DFT results

Crystal & Symmetry & Method & Result & measured \\
\hline
Mg2HgCdTe4 & Pmn21 & r2SCAN+rVV10 & theoretical density 5.32 g/cm^3; decomposition energy (negative if stable) 12 meV per atom; cohesive energy Ec 2.64 eV atom⁻¹ & - \\
Ge2Bi5 & C2/m, no. 12 & r2SCAN+rVV10 & theoretical density 9.19 g/cm^3; decomposition energy (negative if stable) 163 meV per atom; cohesive energy Ec 2.82 eV atom⁻¹; density of states at the Fermi energy 0.38 per eV per atom & - \\
PtY2As2 & P63/mmc, no. 194 & r2SCAN & theoretical density 7.83 g/cm^3; decomposition energy (negative if stable) 13 meV per atom; cohesive energy Ec 5.47 eV atom⁻¹; density of states at the Fermi energy 0.20 per eV per atom & - \\
Be4Zr3Si2 & P-62m, no. 189 & r2SCAN & theoretical density 4.74 g/cm^3; decomposition energy (negative if stable) 16 meV per atom; cohesive energy Ec 5.23 eV atom⁻¹; density of states at the Fermi energy 0.33 per eV per atom & - \\
AgSbTe & P2/c, no. 13 & r2SCAN+rVV10 & theoretical density 6.47 g/cm^3; cohesive energy Ec 2.83 eV atom⁻¹; density of states at the Fermi energy 0.003 per eV per atom & - \\
CoBiSrSbO6 & R3, no. 146 & r2SCAN+U & theoretical density 6.79 g/cm^3; decomposition energy (negative if stable) 92 meV per atom & - \\
VCu3O3 & P-3, no. 147 & r2SCAN+U & theoretical density 6.45 g/cm^3; decomposition energy (negative if stable) 43 meV per atom; density of states at the Fermi energy 0.08 per eV per atom & - \\
LuY3Cu4Ge4 & P63mc & r2SCAN+rVV10 & theoretical density 7.42 g/cm^3; decomposition energy (negative if stable) 6 meV per atom; cohesive energy Ec 4.96 eV atom⁻¹; density of states at the Fermi energy 0.15 per eV per atom & - \\
Mn3Si (trimanganese silicide) & P63/mmc, no. 194 & r2SCAN & theoretical density 6.36 g/cm^3; decomposition energy (negative if stable) 76 meV per atom; cohesive energy Ec 3.80 eV atom⁻¹; density of states at the Fermi energy 0.49 per eV per atom & Mn3Si (cubic, Fm-3m): density 6.6 g/cm³ \\
Y2CoNi9 & Immm & r2SCAN & theoretical density 7.96 g/cm^3; cohesive energy Ec 4.84 eV atom⁻¹; density of states at the Fermi energy 0.69 per eV per atom & - \\
Al2RhFe & P4/mmm, no. 123 & revTPSS & theoretical density 7.14 g/cm^3; density of states at the Fermi energy 0.67 per eV per atom & - \\
Al2Sn2O5 & I4/mmm & r2SCAN+rVV10 & theoretical density 4.85 g/cm^3; decomposition energy (negative if stable) 170 meV per atom; cohesive energy Ec 5.54 eV atom⁻¹ & - \\